Calculated properties

bare W(110), N atom (in C8H23N4Zr; bonded to 2 C and Zr, and to W of the surface; one of 2 alike) of reacted Zr(NMe2)4 (split into C8H23N4Zr (on W) and H (on W)), coverage 0.88 per nm²
functional: RPBE ΔSCF on r2SCAN+rVV10 geometries
remark: its lab check passed, but had no case like this; other products may be lower
binding energy E_b of the nitrogen 1s level with respect to the Fermi energy after calibration to one experimental line: 398.67 eV

amorphous indium gallium zinc oxide with an atomic ratio of In:Ga:Zn = 4:1:1, O atom (bonded to 2 In and 1 Ga; 3.33 Å from the defect) at an O vacancy (charge +2; the missing O was bonded to 2 In and 2 Ga; nearest metals Ga at 2.2 Å, In at 2.3 Å, In at 2.5 Å, Ga at 2.8 Å and Zn at 3.3 Å)
functional: r2SCAN
remark: not checked against measurements; a learned potential made the glass; includes a lasting rearrangement of the glass; without the cell's charged background, about 0.2 eV higher per unit of positive charge; with the core hole its sign may differ
O 1s BE shift (initial state only) vs. mean O BE of the defect-free film: -0.60 eV
defect-induced initial-state shift in the O 1s binding energy of the same atom: 0.31 eV

beta-Si3N4 (space group P6_3/m), Si-vacancy pair (Si_N–V_N), most stable configuration of each charge state
functional: r2SCAN
remark: the supercell may bias an open shell's anisotropy; not checked against measurements
minimum eigenvalue of the elastic dipole tensor P(q = +1), electron chemical potential at the VBM (positive for a defect that expands the host): 5.1 eV
intermediate principal double-force moment of the defect (elastic dipole, positive = expansive), charge +1, Fermi level at the top of the valence band: 18.3 eV
elastic dipole tensor, max. principal value (q = +1, E_F at VBM, > 0 for expansion): 25.6 eV

amorphous In-Ga-Zn oxide (In:Ga:Zn = 5:1:6), O atom (bonded to 3 In and 1 Zn; 3.56 Å from the defect) at interstitial H (charge -1; as a hydroxyl; nearest metals In at 2.6 Å, In at 2.7 Å, In at 2.7 Å, Zn at 2.8 Å and Ga at 2.9 Å)
functional: HSE06 on r2SCAN geometries
remark: such values missed their lab check; a learned potential made the glass; metals trap two of the electrons, and in HSE06 such forms are almost never as stable as charge +1; includes a lasting rearrangement of the glass
¹⁷O QCC (C_Q): 1.93 MHz

Ru (space group P6_3/mmc), Au impurity on the (0001) surface, substitutional Au on a mid-terrace top-layer Ru site, one every 8.1 Å along the step direction, B-type step (close-packed, triangular microfacet), unreconstructed stepped (01-19) surface with alternating A/B steps and terraces averaging 10.5 Å wide
functional: PBEsol
remark: converged only to about 0.04 eV
work function change relative to the clean surface: 0.02 eV

amorphous SiO2 with an OH coverage of 4.1 nm⁻², etch step (*O)SiF3 + HCl(g) → *OH + SiClF3(g) (HCl breaking the last Si-O back bond; once the site has reacted with 1 HF), initial first coordination shell of one Si: F at 1.56, 1.57, 1.57 Å and O at 1.59 Å, in-plane cell area 1.45 nm²
functional: transition-state theory on rev-vdW-DF2//r2SCAN+rVV10
remark: r2SCAN+rVV10 missed its lab check on barriers; one patch of a glass that a learned potential made; one site of one small amorphous model; the surface is metastable, as it has a lower form
log10 r (r in s⁻¹ per free site) from the gas phase at 1 Torr, 25 °C: -14.7
log10 r (r in s⁻¹ per free site) from the gas phase at 1 Torr, 250 °C: -7.6
log10 r (r in s⁻¹ per free site) from the gas phase at 1 Torr, 600 °C: -3.7
log10 of the rate constant (s⁻¹) from the adsorbed state at 25 °C: -9.5
log10 of the rate constant (s⁻¹) from the adsorbed state at 250 °C: -0.4
log10 of the rate constant (s⁻¹) from the adsorbed state at 600 °C: 4.5

bond-breaking attack by aqueous H2O2, whose O–O bond stays intact, on the Al–O bond of the Al-silicate model cluster Al(OH)2(H2O)–OSi(OH)3, explicit solvation by 3 further H2O, 1 mol dm⁻³ etchant, mechanism in which the metal first coordinates the new ligand
functional: ωB97M-V/SMD//B3LYP-D4
remark: this method missed its lab check; the change with temperature is unreliable; the metal has fewer neighbors than in many solids, so may react far more easily than its film; the metal may hold too few waters; ωB97M-V's barriers on metals are below measured ones; forms with a further bridge, which can be much lower, were left out
ΔG‡(80 °C, largest rise from reactants or any earlier minimum): 62.9 kJ/mol
log10 of the reaction rate per bond in 1/s from the Eyring equation at 80 °C with 1 M etchant: 3.6

unsupported monoclinic θ-Al2O3(001) film (C2/m, 6 cation layers), indexed using lattice parameters 11.8, 2.9 and 5.6 Å, 2×1 simulation cell, 3 H2O per 34 Å² added to each of the two surfaces
functional: r2SCAN+rVV10
remark: not checked against measurements; some molecules are loosely bound and turn easily; sensitive to the arrangement of H
absolute difference in E_vac between the top and bottom surfaces: 0.48 eV
Δ(E_vac − E_VBM) relative to the bare film (bulk VBM, mean of the two faces): -1.00 eV

180° ferroelectric domain wall on (110) in tetragonal BaTiO3, under -3% biaxial strain in the plane normal to the polar axis
functional: PBEsol
remark: the same calculation in r2SCAN+rVV10 missed its lab check
domain wall thickness 2ξ from a hyperbolic tangent fit: 3.0 Å

the aqueous cleavage of the Ge-Te bond of GeH2(OH)-TeGeH3 (a cluster model of GeTe) by HBr, 3 further explicit waters, etchant at 1 mol/L, its parts already together, direct path with no adduct
functional: ωB97M-V/SMD//B3LYP-D4
remark: this method missed its lab check
electronic energy of the reactant complex relative to the isolated reactants: -46.0 kJ/mol
electronic energy of the post-reaction complex with respect to the separated reactants: -2.5 kJ/mol

Ca and Hf co-doped wurtzite GaN (12.5% and 12.5% of cation sites, respectively), unstressed, one Ga36Ca6Hf6N48 SQS, uniform polarity inversion across the flat-layer hexagonal state
functional: LDA
remark: the same calculation in r2SCAN+rVV10 missed its lab check; real films switch at far lower fields
intrinsic E_c from the steepest slope of the path (forward): 23.1 MV/cm
intrinsic coercive field for backward switching, from the steepest slope of the energy path: 23.5 MV/cm

OH-covered monoclinic HfO2(-111) (2.3 terminal OH nm⁻², 2.3 bridging OH nm⁻²), band of the O-H stretch of hydrogen-bonded OH bonded to two Hf (2 modes per cell) at the reacting site before the step O-H* + WF6 → O-WF5* + HF, in-plane cell area of 1.3 nm²
functional: PBEsol
remark: such values missed their lab check in r2SCAN+rVV10
intensity-weighted average harmonic wavenumber: 2684 1/cm

isolated neutral Br–Pt atom pair, lowest potential curve found, separated-atom asymptote set to zero
functional: scalar-relativistic Hartree-Fock
remark: not checked against measurements
two-body interaction energy at 0.8 Å separation: 583.9 eV
two-body interaction energy at 0.9 Å separation: 360.1 eV
two-body interaction energy at 1 Å separation: 224.0 eV

initially unpassivated TiN(100) with bromine adsorbed to an areal density of 16.8 atoms/nm², removal of one surface atom as Ti(g), surface area of 0.71 nm² per cell
functional: r2SCAN+rVV10
remark: not checked against measurements; a rebuilt layer, which a real surface needn't reach; an upper bound; the slab may be too thin
energy of removal at the most favourable site found, using surface ligands where any are needed: 11.00 eV

gaseous AsCl2(NEtMe), name: dichloro(ethylmethylamino)arsine
functional: CCSD(T)//ωB97X-D3(BJ)
remark: not checked against measurements; the ion is at best metastable
adiabatic ionization potential: 8.41 eV

amorphous InGaZnO4 of low density (5.24 g/cm³), Ga atom (bonded to 4 O at 1.81 to 1.86 Å) (the higher in coupling of 2 such), defect-free, quenched sample 8
functional: LAK on r2SCAN geometries
remark: such values missed their lab check; a learned potential made the glass
⁷¹Ga quadrupole coupling constant (C_Q): 18.3 MHz

clean Cu(111) surface, reaction HfCp(NMe2)3 → C11H22HfN3* + H* (by C-H scission; HfCp(NMe2)3 = (cyclopentadienyl)tris(dimethylamido)hafnium) at a full inhibitor layer of butylamine (bound by BuNH2 → C4H10N* + ½ H2; 6.1 per nm²), less one molecule per cell,, 1.48 nm² surface unit cell, gas-phase pressure of 10 Pa
functional: transition-state theory on rev-vdW-DF2//r2SCAN+rVV10
remark: not checked against measurements; a higher saddle may lie on the way; a surface atom is drawn up, over an unknown barrier; an unconfirmed saddle; with estimated vibrations
Arrhenius E_a of the reaction from the adsorbed state at 250 °C: 2.30 eV
log10 k_fwd (k_fwd in s⁻¹, adsorbed reactant) at 250 °C: -9.4
log10 of the reactive sticking coefficient at 250 °C: -24.9

Al2Cu (space group I4/mcm), (110)-oriented surface, outer planes as cut: Al/Cu2/Al/Al2 at depths of 0.0/0.8/1.6/2.9 Å, axes: 6.0 × 6.0 × 4.9 Å
functional: rev-vdW-DF2
remark: not checked against measurements
specific surface energy (at mid-range chemical potentials): 1.26 J/m^2
specific surface energy (Al-poor limit): 1.24 J/m^2
specific surface energy (Al-rich limit): 1.29 J/m^2

aqueous cleavage of the Si-Si bond of SiH2(OH)-SiH2PH2 (a cluster model of phosphorus-doped silicon) by HF, explicit solvation by 3 further H2O, 1 mol dm⁻³ etchant, by an associative mechanism
functional: ωB97M-V/C-PCM//B3LYP-D4
remark: this method missed its lab check; the change with temperature is unreliable
log10 of the reaction rate per bond in 1/s from the Eyring equation at 80 °C with 1 M etchant: -2.0

silver (111) surface, bare before adsorption, with 13.9 × 10¹⁴ Cl atoms/cm² adsorbed, reaction 1/2 Cl2(g) → Cl(surface), surface area of 0.86 nm² per cell
functional: rev-vdW-DF2//r2SCAN+rVV10
remark: r2SCAN+rVV10 missed its lab check; a rebuilt layer, which a real surface needn't reach
mean differential reaction energy over the range from zero to this coverage: -1.24 eV
coverage-averaged reaction energy, 10.4 nm⁻² → this coverage: -1.04 eV

decomposition of chemisorbed or physisorbed Al(CH3)2Br to surface-bound Al(CH3)2 and Br on Al/Sc-terminated Al3Sc(111)
functional: rev-vdW-DF2
remark: this method missed its lab check; the saddle is mainly another motion than the bond's breaking
E_TS − E_IS, with the adsorbed reactant as initial state: 0.20 eV
transition-state level on the energy profile, with the gas-phase reactant as zero: -1.27 eV

Mo (space group Im-3m), randomly placed interstitial B atoms, 3.0 per 100 lattice sites
functional: LDA on PBEsol geometries
density of states at the Fermi level: 0.63 states/(eV atom)

Si28B6P4O75 model of BPSG with three B and two P for every 14 Si, one Ar atom, in the ring of 7 Si, 1 B, 3 P and 11 O atoms forming one cell's bottleneck, centered 2.36 Å from the closest atom of the undeformed glass, with a closest contact of 2.69 Å between Ar and O
functional: r2SCAN+rVV10
remark: the glass is a bond-switching model
diffusion jump length λ: 4.0 Å
net displacement of the most displaced host atom in the barrier-crossing event: 0.6 Å
energy barrier for that single jump from its higher-energy side at coarser settings: 0.44 eV
single-hop migration barrier from the deeper site (coarser settings): 0.79 eV

surface step Al(C2H5)2* + TaI5* → Al(C2H5)2I* + TaI4* on the aluminum-terminated (110) face of Al3Ta
functional: optB88-vdW//rev-vdW-DF2
remark: the same calculation in rev-vdW-DF2 missed its lab check; a lower minimum lies just before the saddle; further bonds break past the saddle; the top lies below the separated reactants or products
energy barrier measured from the isolated adsorbed reactants: -0.23 eV

second transition state in the aqueous cleavage of the Si-Si bond of Si(SiH3)F2-SiH3 (a cluster model of silicon) by OH⁻ with N(CH3)4⁺, 3 further explicit waters, etchant at 1 mol/L, its parts already together, associative path; at this point: Si-Si breaks and H transfer
functional: ωB97M-V/SMD//B3LYP-D4
Si-Si WBO (bond to leaving group): 0.12
partial charge on the central Si from IAO population analysis: 1.58 e
charge of the departing Si atom in the intrinsic atomic orbital basis: -0.28 e

diamond cubic Si (space group Fd-3m), B–vacancy pair (B_Si–V_Si), charge -1, spin 1, about C3v symmetry, nucleus: B with 3 Si at 2.04 Å, part of the defect, 4.16 Å from the atom with the most spin
functional: DD-PBE0 on HSE06 geometries
a_iso(¹¹B): -0.69 MHz
A_dip(¹¹B) (A∥ = A_iso + 2A_dip): -0.32 MHz
e²qQ/h for ¹¹B: 3.99 MHz
spin-up minus spin-down electron count in the atom's Voronoi cell: -0.002 electrons

second transition state in the aqueous oxidation of the Si-Sn bond of SiH3-SnH3 (a cluster model of SiGeSn) by H2O2, 3 further explicit waters, etchant at 1 mol/L, multistep oxidation; at this point: Sn-O forms, O-O breaks and 2 H transfers
functional: B3LYP-D4/C-PCM
silicon–tin separation along the bond to the leaving group: 3.969 Å
magnitude of the imaginary vibrational frequency: 525 1/cm

ZrHfO4 (space group Pc), Si-vacancy pair (Si_Hf–V_O), polar orthorhombic phase, Hf and Zr in alternate (001) planes, charge +2, on the O site with 2 Hf at 2.04 to 2.14 Å and 1 Zr at 2.17 Å, atom: Si with 4 O at 1.66 to 1.70 Å, part of the defect
functional: PBEsol ΔSCF on r2SCAN geometries
remark: such values missed their lab check; the frozen core may make Si's shifts 10 to 20% too large
Si 2p core-level shift with respect to Si_Hf in the 0 charge state: -0.01 eV

substitutional Cl on the O site in amorphous Ga-Zn-O (Ga:Zn = 1:5), charge -1, as a chloride ion, with two electrons trapped near it, with Cl bonded to Zn at 2.35 Å, Zn at 2.41 Å
functional: r2SCAN
remark: a learned potential made the glass; the ion has left its site, so it's more like an interstitial near a neutral vacancy
harmonic frequency of the defect's highest localized mode with the host clamped: 277 1/cm
atoms-in-molecules (AIM) charge on that chlorine atom: -0.69 e

wurtzite AlN (space group P6_3mc), Ni interstitial, chemical potentials referenced to the elemental phases
functional: r2SCAN with HSE06 band edges
remark: a lower state may be missing; not checked against measurements
defect formation enthalpy with the Fermi energy at midgap: 5.38 eV
stable charge state q at midgap E_F: 0.00 e

oxygen vacancy near the a-HfO2/a-InGaZn4O7 interface, interface 1, depth 6.7 Å into a-InGaZn4O7, CN(Ga) = 2, CN(Zn) = 1
functional: HSE06
remark: one site in one model; one charge is only metastable; the glass itself may hold the carrier; not converged with the cell's size; a lower structure may be missing; this method missed its lab check; includes rebonding
ΔQ (+2/0): 16.6 amu^½ Å

gaseous ReBr5⁺, doublet, cation of: rhenium pentabromide
functional: ωB97X-D3(BJ)
E_ZPE: 0.135 eV
minimum harmonic frequency ω_min: 21 1/cm
highest harmonic vibrational frequency: 349 1/cm